{"formula": "Sc2GeSiO7", "sg": "Cm, no. 8", "xc": "GGA-PBE", "mean nearest-neighbour (NN) distance of scandium for a coordination number of 6 [Å]": 2.146}
{"formula": "MoTe2", "sg": "P21/m", "case": "Sb substituting for Te (site 3 of 4), 1 in 16", "xc": "PBE+D3(BJ)", "unit-cell parameter a [Å]": 6.330, "b [Å]": 3.465, "unit-cell parameter c [Å]": 13.19, "average bond length at the dopant site (3 nearest neighbors) [Å]": 2.744, "atomic volume change ΔΩ/Ω0 [%]": -0.847}
{"formula": "ordered Hf0.25Zr0.25Ti0.5O2", "sg": "C222, no. 21", "xc": "LDA", "remark": "doubtful: the cell and its end members may not have kept one structure", "energy relative to the composition-weighted average of ZrTiO4 and HfTiO4 in their I-4m2 forms [meV per atom]": 0.699}
{"formula": "tolbachite (CuCl2)", "sg": "C2/m, no. 12", "case": "sheet, 4 layers thick", "xc": "r2SCAN+D3(BJ)", "cleavage energy [J m-2]": 0.23}
{"formula": "Ge2SbGaTe5", "sg": "P3m1, no. 156", "case": "substitutional arsenic impurity at the tellurium site (next to 3 Ga), 5% As doping", "xc": "rev-vdW-DF2", "DOS near EF (about ±0.4 eV) [states/eV per atom]": 0.337}
{"formula": "ordered Mg0.25Cd0.25Zn0.5Te(010) slab", "sg": "Cm, no. 8", "case": "6.7-Å-thick slab", "xc": "WC", "calculated band-gap energy [eV]": 1.80}
{"formula": "alpha-PbO2-type GeO2(010) slab", "case": "5.4-Å-thick slab", "xc": "GGA-PBEsol", "remark": "doubtful: it includes the strain energy of another functional's geometry", "surface energy σ [J m-2]": 1.53}
{"formula": "Li3CoN2", "sg": "C2/c, no. 15", "xc": "GGA-PBE", "unit-cell parameter a [Å]": 6.693, "b [Å]": 9.475, "unit-cell parameter c [Å]": 4.676}
{"formula": "WTi3C4", "sg": "C2/m, no. 12", "xc": "GFN1-xTB (tight binding)", "average volume per atom [A^3/atom]": 9.6}
{"formula": "MgZn2Si3N6", "sg": "P31m, no. 157", "xc": "WC", "effective mass of electrons [m_0]": 0.25}
{"formula": "ordered Hf0.5Zr0.5Se2", "sg": "C2/m, no. 12", "case": "sheet, 3 layers thick", "xc": "GGA-PBEsol", "calculated smallest direct gap [eV]": 0.196}
{"formula": "Mg2ZnCl6", "sg": "C2/m, no. 12", "case": "sheet, layer number N = 1", "xc": "PBE+D3", "cleavage energy [J m-2]": 0.22}
{"formula": "W2Mo(001) slab", "sg": "I4/mmm, no. 139", "case": "18.9-Å-thick slab", "xc": "BLYP", "DOS near EF (about ±0.2 eV) [states/eV per atom]": 0.813}
{"formula": "ThCr2Si2-type BaRh2As2", "case": "substitutional cesium impurity at the barium site, sublattice concentration 1/5", "xc": "r²SCAN", "DOS near EF (about ±0.4 eV) [states/eV per atom]": 0.633}
{"formula": "Nb3VO8", "sg": "Immm, no. 71", "xc": "LDA", "calculated band-gap energy [eV]": 0.00}
{"formula": "ordered ZrGe0.5Si1.5N4", "sg": "R-3m, no. 166", "xc": "revPBE", "enthalpy of formation [eV/atom]": -0.61}